Task: estimate the HSE06 on r2SCAN geometries result for an H atom (neighbours In at 1.91 Å (which has 5 O), In at 1.98 Å (5 O), In at 2.38 Å (5 O); nearest O at 2.73 and 2.79 Å) at an O vacancy holding one H (charge +1; as H on metal; the missing O was bonded to 3 In; nearest metals In at 2.0 Å, In at 2.1 Å, In at 2.2 Å, In at 3.2 Å and Ga at 3.6 Å) in amorphous mixed oxide of indium, gallium and zinc in the atomic proportions 3:1:1 (remark: such values missed their lab check, which had only other elements; a learned potential made the glass).
Answer: quadrupole coupling C_Q of ²H 0.046 MHz and field-gradient asymmetry η 0.70